Relaxed structures from a DFT study of XeF2 adsorbed on hydroxylated wurtzite ZnO(0001), with 5.6 bridging OH per nm²

They can include metastable forms and reference structures, such as a clean host or a free molecule. Learned potentials proposed many of the starting structures, and made any amorphous part.

A slab (F2H12O54XeZn48), relaxed in r2SCAN+rVV10 with the first 54 atoms held:
117
Lattice="11.174 0 0 -5.587 9.677 0 0 0 33" pbc="T T F"
H 0.863 1.576 5
H 6.45 1.576 5
H 0.863 4.802 5
H 6.45 4.801 5
H 0.863 8.027 5
H 6.45 8.027 5
O 0.86 1.577 5.964
O 6.447 1.577 5.964
O 3.672 3.197 5.997
O 9.259 3.197 5.997
O 0.86 4.803 5.964
O 6.447 4.803 5.964
O -1.915 6.423 5.997
O 3.672 6.423 5.997
O 0.86 8.028 5.964
O 6.447 8.029 5.964
O -1.915 9.648 5.997
O 3.672 9.649 5.997
Zn 4.475 1.585 6.592
Zn 10.062 1.585 6.592
Zn 1.898 3.19 6.626
Zn 7.486 3.19 6.626
Zn -1.112 4.81 6.592
Zn 4.475 4.81 6.592
Zn -3.688 6.416 6.626
Zn 1.899 6.416 6.626
Zn -1.112 8.036 6.592
Zn 4.475 8.036 6.592
Zn -3.688 9.642 6.626
Zn 1.898 9.642 6.626
O 4.606 1.587 8.586
O 10.193 1.587 8.586
O 1.752 3.179 8.559
O 7.339 3.179 8.559
O -0.981 4.812 8.586
O 4.606 4.812 8.586
O 1.752 6.405 8.559
O 7.339 6.405 8.559
O -0.981 8.038 8.586
O 4.606 8.038 8.586
O -3.836 9.63 8.559
O 1.752 9.63 8.559
Zn 3.638 3.2 9.166
Zn 9.225 3.2 9.166
Zn -1.949 6.425 9.166
Zn 3.638 6.425 9.166
Zn -1.949 9.651 9.166
Zn 3.638 9.651 9.166
Zn 0.864 1.565 9.272
Zn 6.451 1.565 9.272
Zn 0.864 4.791 9.272
Zn 6.451 4.79 9.272
Zn 0.864 8.016 9.272
Zn 6.451 8.016 9.272
O 3.583 3.193 11.128
O 9.17 3.192 11.128
O -2.009 6.415 11.125
O 3.579 6.415 11.125
O -2.009 9.648 11.125
O 3.579 9.648 11.125
O 0.888 1.575 11.231
O 6.474 1.575 11.229
O 0.887 4.8 11.229
O 6.475 4.8 11.231
O 0.888 8.026 11.229
O 6.475 8.026 11.233
Zn 4.558 1.58 11.677
Zn 10.145 1.58 11.678
Zn -1.029 4.806 11.677
Zn 4.558 4.806 11.678
Zn -1.032 8.031 11.661
Zn 4.553 8.032 11.661
Zn 1.781 3.189 11.957
Zn 7.368 3.187 11.957
Zn 1.779 6.413 11.96
Zn 7.367 6.411 11.959
Zn -3.807 9.641 11.959
Zn 1.779 9.64 11.96
O 4.538 1.577 13.603
O 10.126 1.578 13.605
O -1.049 4.806 13.603
O 4.539 4.805 13.605
O -1.067 8.03 13.581
O 4.52 8.03 13.585
O 1.803 3.191 13.965
O 7.39 3.188 13.965
O 1.795 6.413 13.967
O 7.379 6.412 13.975
O -3.795 9.643 13.975
O 1.795 9.643 13.967
Zn 3.719 3.191 14.304
Zn 9.306 3.193 14.304
Zn -1.873 6.419 14.303
Zn 3.714 6.417 14.305
Zn -1.873 9.641 14.303
Zn 3.713 9.644 14.305
Zn 6.243 8.028 14.538
Zn 0.677 1.586 14.572
Zn 6.264 1.574 14.575
Zn 0.677 4.806 14.574
Zn 6.264 4.794 14.572
Zn 0.659 8.028 14.56
O -0.297 3.194 15.693
O 5.29 3.191 15.693
O -0.325 6.429 15.688
O 5.271 6.435 15.704
O -0.325 9.633 15.687
O 5.271 9.628 15.704
H -0.427 3.202 16.645
H 5.16 3.187 16.645
H 5.048 6.538 16.634
H -0.476 6.571 16.627
H -0.474 9.495 16.627
H 5.049 9.529 16.634
F -1.594 8.029 17.891
Xe -3.603 8.031 17.98
F 5.579 8.034 18.211

A slab (F2H12O54XeZn48), relaxed in r2SCAN+rVV10 with the first 54 atoms held:
117
Lattice="11.174 0 0 -5.587 9.677 0 0 0 33" pbc="T T F"
H 0.863 1.576 5
H 6.45 1.576 5
H 0.863 4.802 5
H 6.45 4.801 5
H 0.863 8.027 5
H 6.45 8.027 5
O 0.86 1.577 5.964
O 6.447 1.577 5.964
O 3.672 3.197 5.997
O 9.259 3.197 5.997
O 0.86 4.803 5.964
O 6.447 4.803 5.964
O -1.915 6.423 5.997
O 3.672 6.423 5.997
O 0.86 8.028 5.964
O 6.447 8.029 5.964
O -1.915 9.648 5.997
O 3.672 9.649 5.997
Zn 4.475 1.585 6.592
Zn 10.062 1.585 6.592
Zn 1.898 3.19 6.626
Zn 7.486 3.19 6.626
Zn -1.112 4.81 6.592
Zn 4.475 4.81 6.592
Zn -3.688 6.416 6.626
Zn 1.899 6.416 6.626
Zn -1.112 8.036 6.592
Zn 4.475 8.036 6.592
Zn -3.688 9.642 6.626
Zn 1.898 9.642 6.626
O 4.606 1.587 8.586
O 10.193 1.587 8.586
O 1.752 3.179 8.559
O 7.339 3.179 8.559
O -0.981 4.812 8.586
O 4.606 4.812 8.586
O 1.752 6.405 8.559
O 7.339 6.405 8.559
O -0.981 8.038 8.586
O 4.606 8.038 8.586
O -3.836 9.63 8.559
O 1.752 9.63 8.559
Zn 3.638 3.2 9.166
Zn 9.225 3.2 9.166
Zn -1.949 6.425 9.166
Zn 3.638 6.425 9.166
Zn -1.949 9.651 9.166
Zn 3.638 9.651 9.166
Zn 0.864 1.565 9.272
Zn 6.451 1.565 9.272
Zn 0.864 4.791 9.272
Zn 6.451 4.79 9.272
Zn 0.864 8.016 9.272
Zn 6.451 8.016 9.272
O 3.58 3.197 11.125
O 9.166 3.197 11.126
O -2.003 6.419 11.128
O 3.584 6.418 11.128
O -2.007 9.64 11.125
O 3.579 9.64 11.126
O 0.889 1.575 11.229
O 6.477 1.575 11.233
O 0.887 4.801 11.229
O 6.475 4.8 11.231
O 0.888 8.026 11.231
O 6.475 8.025 11.23
Zn 4.554 1.58 11.661
Zn 10.142 1.58 11.663
Zn -1.029 4.806 11.679
Zn 4.559 4.806 11.679
Zn -1.029 8.031 11.679
Zn 4.558 8.031 11.678
Zn 1.779 3.188 11.96
Zn 7.368 3.19 11.962
Zn 1.782 6.412 11.958
Zn 7.369 6.415 11.958
Zn -3.808 9.638 11.96
Zn 1.781 9.636 11.962
O 4.519 1.579 13.584
O 10.105 1.579 13.582
O -1.05 4.803 13.605
O 4.54 4.803 13.606
O -1.047 8.032 13.606
O 4.537 8.032 13.605
O 1.795 3.192 13.968
O 7.378 3.192 13.978
O 1.804 6.413 13.965
O 7.391 6.417 13.965
O -3.792 9.638 13.968
O 1.791 9.637 13.978
Zn 3.713 3.192 14.306
Zn 9.301 3.19 14.308
Zn -1.867 6.417 14.305
Zn 3.72 6.418 14.305
Zn -1.874 9.643 14.306
Zn 3.714 9.645 14.308
Zn 6.241 1.577 14.539
Zn 0.658 1.577 14.561
Zn 0.677 4.8 14.576
Zn 6.264 4.812 14.575
Zn 0.678 8.019 14.574
Zn 6.264 8.031 14.576
O -0.326 3.181 15.69
O 5.268 3.175 15.706
O -0.295 6.42 15.694
O 5.291 6.417 15.694
O -0.32 9.662 15.707
O 5.261 9.656 15.69
H 5.041 0.098 16.635
H 10.693 0.121 16.628
H -0.48 3.044 16.629
H 5.042 3.07 16.636
H -0.424 6.419 16.646
H 5.162 6.424 16.646
F 9.545 1.58 17.881
Xe 7.537 1.581 17.979
F 5.544 1.582 18.215

A slab (F2H12O54XeZn48), relaxed in r2SCAN+rVV10 with the first 54 atoms held:
117
Lattice="11.174 0 0 -5.587 9.677 0 0 0 33" pbc="T T F"
H 0.863 1.576 5
H 6.45 1.576 5
H 0.863 4.802 5
H 6.45 4.801 5
H 0.863 8.027 5
H 6.45 8.027 5
O 0.86 1.577 5.964
O 6.447 1.577 5.964
O 3.672 3.197 5.997
O 9.259 3.197 5.997
O 0.86 4.803 5.964
O 6.447 4.803 5.964
O -1.915 6.423 5.997
O 3.672 6.423 5.997
O 0.86 8.028 5.964
O 6.447 8.029 5.964
O -1.915 9.648 5.997
O 3.672 9.649 5.997
Zn 4.475 1.585 6.592
Zn 10.062 1.585 6.592
Zn 1.898 3.19 6.626
Zn 7.486 3.19 6.626
Zn -1.112 4.81 6.592
Zn 4.475 4.81 6.592
Zn -3.688 6.416 6.626
Zn 1.899 6.416 6.626
Zn -1.112 8.036 6.592
Zn 4.475 8.036 6.592
Zn -3.688 9.642 6.626
Zn 1.898 9.642 6.626
O 4.606 1.587 8.586
O 10.193 1.587 8.586
O 1.752 3.179 8.559
O 7.339 3.179 8.559
O -0.981 4.812 8.586
O 4.606 4.812 8.586
O 1.752 6.405 8.559
O 7.339 6.405 8.559
O -0.981 8.038 8.586
O 4.606 8.038 8.586
O -3.836 9.63 8.559
O 1.752 9.63 8.559
Zn 3.638 3.2 9.166
Zn 9.225 3.2 9.166
Zn -1.949 6.425 9.166
Zn 3.638 6.425 9.166
Zn -1.949 9.651 9.166
Zn 3.638 9.651 9.166
Zn 0.864 1.565 9.272
Zn 6.451 1.565 9.272
Zn 0.864 4.791 9.272
Zn 6.451 4.79 9.272
Zn 0.864 8.016 9.272
Zn 6.451 8.016 9.272
O 3.579 3.196 11.125
O 9.165 3.196 11.126
O -2.004 6.418 11.128
O 3.583 6.417 11.128
O -2.008 9.64 11.125
O 3.578 9.64 11.126
O 0.888 1.574 11.229
O 6.476 1.574 11.233
O 0.887 4.8 11.229
O 6.475 4.8 11.231
O 0.888 8.025 11.231
O 6.474 8.025 11.229
Zn 4.553 1.58 11.66
Zn 10.141 1.58 11.663
Zn -1.029 4.806 11.678
Zn 4.558 4.805 11.679
Zn -1.029 8.031 11.678
Zn 4.558 8.03 11.678
Zn 1.778 3.188 11.96
Zn 7.367 3.19 11.961
Zn 1.781 6.411 11.958
Zn 7.368 6.415 11.958
Zn -3.809 9.638 11.96
Zn 1.78 9.636 11.961
O 4.519 1.578 13.583
O 10.105 1.578 13.583
O -1.05 4.803 13.605
O 4.54 4.801 13.606
O -1.047 8.032 13.605
O 4.536 8.029 13.604
O 1.794 3.19 13.967
O 7.378 3.192 13.977
O 1.803 6.41 13.965
O 7.39 6.417 13.965
O -3.792 9.638 13.966
O 1.791 9.636 13.977
Zn 3.712 3.19 14.306
Zn 9.301 3.19 14.306
Zn -1.868 6.417 14.305
Zn 3.719 6.415 14.306
Zn -1.875 9.643 14.306
Zn 3.714 9.643 14.305
Zn 6.24 1.576 14.54
Zn 0.659 1.576 14.562
Zn 0.677 4.798 14.576
Zn 6.264 4.811 14.574
Zn 0.677 8.018 14.573
Zn 6.264 8.031 14.576
O -0.325 3.182 15.689
O 5.267 3.173 15.706
O -0.297 6.42 15.694
O 5.29 6.414 15.694
O -0.321 9.661 15.706
O 5.263 9.653 15.688
H 5.044 0.099 16.635
H 10.699 0.112 16.628
H -0.474 3.049 16.63
H 5.047 3.061 16.636
H -0.427 6.423 16.645
H 5.16 6.417 16.645
F 9.565 1.572 17.88
Xe 7.557 1.576 17.978
F 5.565 1.579 18.213

A slab (F2H12O54XeZn48), relaxed in r2SCAN+rVV10 with the first 54 atoms held:
117
Lattice="11.174 0 0 -5.587 9.677 0 0 0 33" pbc="T T F"
H 0.863 1.576 5
H 6.45 1.576 5
H 0.863 4.802 5
H 6.45 4.801 5
H 0.863 8.027 5
H 6.45 8.027 5
O 0.86 1.577 5.964
O 6.447 1.577 5.964
O 3.672 3.197 5.997
O 9.259 3.197 5.997
O 0.86 4.803 5.964
O 6.447 4.803 5.964
O -1.915 6.423 5.997
O 3.672 6.423 5.997
O 0.86 8.028 5.964
O 6.447 8.029 5.964
O -1.915 9.648 5.997
O 3.672 9.649 5.997
Zn 4.475 1.585 6.592
Zn 10.062 1.585 6.592
Zn 1.898 3.19 6.626
Zn 7.486 3.19 6.626
Zn -1.112 4.81 6.592
Zn 4.475 4.81 6.592
Zn -3.688 6.416 6.626
Zn 1.899 6.416 6.626
Zn -1.112 8.036 6.592
Zn 4.475 8.036 6.592
Zn -3.688 9.642 6.626
Zn 1.898 9.642 6.626
O 4.606 1.587 8.586
O 10.193 1.587 8.586
O 1.752 3.179 8.559
O 7.339 3.179 8.559
O -0.981 4.812 8.586
O 4.606 4.812 8.586
O 1.752 6.405 8.559
O 7.339 6.405 8.559
O -0.981 8.038 8.586
O 4.606 8.038 8.586
O -3.836 9.63 8.559
O 1.752 9.63 8.559
Zn 3.638 3.2 9.166
Zn 9.225 3.2 9.166
Zn -1.949 6.425 9.166
Zn 3.638 6.425 9.166
Zn -1.949 9.651 9.166
Zn 3.638 9.651 9.166
Zn 0.864 1.565 9.272
Zn 6.451 1.565 9.272
Zn 0.864 4.791 9.272
Zn 6.451 4.79 9.272
Zn 0.864 8.016 9.272
Zn 6.451 8.016 9.272
O 3.612 3.174 11.123
O 9.204 3.181 11.12
O -1.996 6.425 11.146
O 3.594 6.411 11.148
O -1.981 9.666 11.118
O 3.606 9.659 11.125
O 0.899 1.578 11.204
O 6.498 1.575 11.208
O 0.867 4.808 11.221
O 6.446 4.812 11.224
O 0.861 8.017 11.229
O 6.444 8.011 11.22
Zn -1.044 4.793 11.74
Zn 4.535 8.048 11.746
Zn -1.052 8.059 11.742
Zn 4.587 1.581 11.752
Zn 10.167 1.58 11.755
Zn 4.536 4.78 11.758
Zn 1.787 3.189 11.934
Zn 7.378 3.197 11.923
Zn -3.809 9.636 11.916
Zn 1.786 9.635 11.944
Zn 1.77 6.41 11.954
Zn 7.354 6.414 11.954
O 4.729 1.575 13.648
O -0.885 1.579 13.651
O 4.476 4.726 13.684
O -1.096 4.782 13.659
O -1.136 8.118 13.667
O 4.461 8.069 13.667
O 7.443 3.288 13.848
O -3.795 9.559 13.836
O 1.825 3.253 13.859
O 1.777 6.401 13.948
O 7.362 6.418 13.947
O 1.816 9.561 13.883
Zn -1.891 6.433 14.317
Zn 3.701 6.401 14.322
Zn 3.691 0.106 14.461
Zn 9.303 0.091 14.484
Zn 3.72 3.049 14.513
Zn 9.316 3.081 14.469
Zn 0.678 4.778 14.562
Zn 6.27 4.772 14.581
Zn 6.246 8.049 14.567
Zn 0.655 8.053 14.555
Zn 6.493 1.587 14.7
Zn 0.882 1.574 14.757
O 2.818 1.544 15.707
F 8.37 1.577 15.732
O -0.142 3.237 15.717
O 5.518 3.195 15.728
O 5.297 6.399 15.675
O -0.318 6.474 15.665
O 5.45 9.613 15.724
F -0.145 9.591 15.75
H 3.04 1.476 16.64
H 5.166 6.407 16.627
H -0.436 6.602 16.61
H 5.511 3.184 16.688
H -0.28 3.277 16.667
H 5.319 9.598 16.675
Xe 2.485 8.149 17.519

A slab (F2H12O54XeZn48, net moment 2 μB), relaxed in r2SCAN+rVV10 with the first 54 atoms held:
117
Lattice="11.174 0 0 -5.587 9.677 0 0 0 33" pbc="T T F"
H 0.863 1.576 5
H 6.45 1.576 5
H 0.863 4.802 5
H 6.45 4.801 5
H 0.863 8.027 5
H 6.45 8.027 5
O 0.86 1.577 5.964
O 6.447 1.577 5.964
O 3.672 3.197 5.997
O 9.259 3.197 5.997
O 0.86 4.803 5.964
O 6.447 4.803 5.964
O -1.915 6.423 5.997
O 3.672 6.423 5.997
O 0.86 8.028 5.964
O 6.447 8.029 5.964
O -1.915 9.648 5.997
O 3.672 9.649 5.997
Zn 4.475 1.585 6.592
Zn 10.062 1.585 6.592
Zn 1.898 3.19 6.626
Zn 7.486 3.19 6.626
Zn -1.112 4.81 6.592
Zn 4.475 4.81 6.592
Zn -3.688 6.416 6.626
Zn 1.899 6.416 6.626
Zn -1.112 8.036 6.592
Zn 4.475 8.036 6.592
Zn -3.688 9.642 6.626
Zn 1.898 9.642 6.626
O 4.606 1.587 8.586
O 10.193 1.587 8.586
O 1.752 3.179 8.559
O 7.339 3.179 8.559
O -0.981 4.812 8.586
O 4.606 4.812 8.586
O 1.752 6.405 8.559
O 7.339 6.405 8.559
O -0.981 8.038 8.586
O 4.606 8.038 8.586
O -3.836 9.63 8.559
O 1.752 9.63 8.559
Zn 3.638 3.2 9.166
Zn 9.225 3.2 9.166
Zn -1.949 6.425 9.166
Zn 3.638 6.425 9.166
Zn -1.949 9.651 9.166
Zn 3.638 9.651 9.166
Zn 0.864 1.565 9.272
Zn 6.451 1.565 9.272
Zn 0.864 4.791 9.272
Zn 6.451 4.79 9.272
Zn 0.864 8.016 9.272
Zn 6.451 8.016 9.272
O 3.608 3.174 11.123
O 9.204 3.179 11.122
O -1.998 6.425 11.147
O 3.592 6.41 11.149
O -1.983 9.667 11.12
O 3.605 9.662 11.128
O 0.895 1.577 11.206
O 6.495 1.575 11.207
O 0.862 4.807 11.224
O 6.441 4.81 11.227
O 0.858 8.019 11.232
O 6.439 8.012 11.223
Zn 4.593 1.581 11.748
Zn -1.044 4.793 11.74
Zn 4.534 8.048 11.745
Zn -1.051 8.058 11.74
Zn 10.174 1.58 11.755
Zn 4.538 4.779 11.756
Zn 1.795 3.189 11.927
Zn 7.385 3.196 11.916
Zn -3.802 9.633 11.91
Zn 1.792 9.635 11.94
Zn 1.772 6.41 11.951
Zn 7.356 6.413 11.952
O 4.706 1.577 13.647
O -0.899 1.582 13.657
O 4.457 4.723 13.685
O -1.114 4.784 13.663
O -1.151 8.124 13.668
O 4.445 8.072 13.67
O 7.431 3.285 13.844
O -3.809 9.557 13.833
O 1.81 3.256 13.854
O 1.763 6.404 13.947
O 7.348 6.417 13.948
O 1.804 9.567 13.882
Zn -1.904 6.439 14.315
Zn 3.687 6.401 14.318
Zn 3.68 0.108 14.463
Zn 9.29 0.086 14.491
Zn 3.708 3.049 14.516
Zn 9.303 3.09 14.475
Zn 0.667 4.787 14.561
Zn 6.258 4.774 14.58
Zn 6.235 8.044 14.565
Zn 0.644 8.055 14.554
Zn 6.481 1.592 14.687
Zn 0.865 1.574 14.754
O 2.77 1.55 15.705
F 8.349 1.585 15.733
O -0.167 3.245 15.716
O 5.488 3.191 15.724
O 5.277 6.399 15.674
O -0.334 6.482 15.664
F -0.175 9.596 15.75
O 5.425 9.616 15.723
H 2.978 1.482 16.641
H 5.144 6.406 16.625
H -0.453 6.611 16.609
H 5.489 3.171 16.684
H -0.302 3.281 16.666
H 5.298 9.604 16.675
Xe 2.466 8.154 17.519

A slab (H12O54Zn48), relaxed in r2SCAN+rVV10 with the first 54 atoms held:
114
Lattice="11.174 0 0 -5.587 9.677 0 0 0 29" pbc="T T F"
H 0.863 1.576 5
H 6.45 1.576 5
H 0.863 4.802 5
H 6.45 4.801 5
H 0.863 8.027 5
H 6.45 8.027 5
O 0.86 1.577 5.964
O 6.447 1.577 5.964
O 3.672 3.197 5.997
O 9.259 3.197 5.997
O 0.86 4.803 5.964
O 6.447 4.803 5.964
O -1.915 6.423 5.997
O 3.672 6.423 5.997
O 0.86 8.028 5.964
O 6.447 8.029 5.964
O -1.915 9.648 5.997
O 3.672 9.649 5.997
Zn 4.475 1.585 6.592
Zn 10.062 1.585 6.592
Zn 1.898 3.19 6.626
Zn 7.486 3.19 6.626
Zn -1.112 4.81 6.592
Zn 4.475 4.81 6.592
Zn -3.688 6.416 6.626
Zn 1.899 6.416 6.626
Zn -1.112 8.036 6.592
Zn 4.475 8.036 6.592
Zn -3.688 9.642 6.626
Zn 1.898 9.642 6.626
O 4.606 1.587 8.586
O 10.193 1.587 8.586
O 1.752 3.179 8.559
O 7.339 3.179 8.559
O -0.981 4.812 8.586
O 4.606 4.812 8.586
O 1.752 6.405 8.559
O 7.339 6.405 8.559
O -0.981 8.038 8.586
O 4.606 8.038 8.586
O -3.836 9.63 8.559
O 1.752 9.63 8.559
Zn 3.638 3.2 9.166
Zn 9.225 3.2 9.166
Zn -1.949 6.425 9.166
Zn 3.638 6.425 9.166
Zn -1.949 9.651 9.166
Zn 3.638 9.651 9.166
Zn 0.864 1.565 9.272
Zn 6.451 1.565 9.272
Zn 0.864 4.791 9.272
Zn 6.451 4.79 9.272
Zn 0.864 8.016 9.272
Zn 6.451 8.016 9.272
O 3.606 3.174 11.116
O 9.225 3.206 11.127
O 3.605 6.378 11.135
O -1.994 6.462 11.146
O -2.007 9.658 11.122
O 0.866 1.581 11.197
O 6.5 1.575 11.239
O 0.883 4.795 11.213
O 6.459 4.814 11.231
O 6.437 7.979 11.207
O 3.583 9.651 11.152
O 0.872 8.03 11.267
Zn 4.57 1.58 11.697
Zn 10.161 1.581 11.749
Zn -1.022 4.842 11.692
Zn 4.539 8.017 11.695
Zn 4.555 4.761 11.762
Zn -1.051 8.075 11.754
Zn 1.796 3.17 11.92
Zn 7.412 3.222 11.881
Zn 1.798 6.386 11.907
Zn -3.856 9.621 11.855
Zn 7.372 6.413 11.973
Zn 1.788 9.639 11.972
O 4.644 1.522 13.622
O -1.023 4.93 13.623
O 4.442 7.987 13.621
O 10.168 1.589 13.681
O 4.517 4.657 13.699
O -1.084 8.21 13.717
O -3.952 9.543 13.784
O 1.801 3.18 13.859
O 7.508 3.276 13.863
O 1.811 6.356 13.919
O 7.397 6.41 13.977
O 1.764 9.638 14.081
Zn 3.486 0.102 14.286
Zn -1.766 3.255 14.302
Zn 3.729 6.32 14.31
Zn 6.419 1.72 14.371
Zn -1.865 6.518 14.363
Zn 0.735 7.936 14.416
Zn 3.751 9.652 14.352
Zn 3.683 3.018 14.505
Zn 0.743 4.738 14.479
Zn 6.214 7.997 14.541
Zn 6.295 4.784 14.579
Zn 0.816 1.546 14.695
O 2.796 1.438 15.711
O 5.559 3.084 15.715
O -0.236 3.308 15.703
O 5.284 6.374 15.698
O -0.289 6.662 15.731
O 5.293 9.593 15.73
H -0.376 3.468 16.64
H 2.942 1.345 16.655
H 5.562 3.011 16.673
H 5.16 6.39 16.65
H -0.402 6.817 16.672
H 5.166 9.541 16.68
